1. (110)-stacked superlattice of perovskite-structured SrTiO3 and SrZrO3, 2 and 2 cation planes in turn, stress-free, space group Pc, pseudocubic axes a ≤ b: r2SCAN+rVV10 (remark: not checked against measurements; the cell is polar, so this may be a frozen ferroelectric's response; omits the quantum motion that keeps real SrTiO3 non-polar) ionic contribution to the polarization based on formal charges 12.7 μC/cm²
2. perovskite-phase SrTiO3 with Ba occupying 4 of the Sr sites in 8 formula units, one quasi-random cell, (111) film at 0% biaxial strain, space group Cc, pseudocubic axes a ≤ b ≤ c: DFT (PBEsol) (remark: not checked against measurements; for one orientation of the dopants; the cell is polar, so this may be a frozen ferroelectric's response; omits the quantum motion that keeps real SrTiO3 non-polar; includes local shifts around the defects) ionic contribution to the polarization based on formal charges 18.6 μC/cm²
3. perovskite PbTiO3, (111) film at -2% biaxial strain, space group Cm, pseudocubic axes a ≤ b ≤ c: DFT-LDA (remark: not checked against measurements; functionals give different space groups; the cell is polar, so this may be a frozen ferroelectric's response; one mode may be slightly unstable) ionic contribution to the polarization based on formal charges 40.0 μC/cm²
4. perovskite-type BaTiO3 with 2 Nd and 1 vacancy, both on the Ba sublattice, per 8 formula units, lowest arrangement found, stress-free, space group P4mm, pseudocubic axes a ≤ b ≤ c: r2SCAN+rVV10 (remark: not checked against measurements; the cell is polar, so this may be a frozen ferroelectric's response; includes local shifts around the defects) ionic contribution to the polarization based on formal charges 22.6 μC/cm²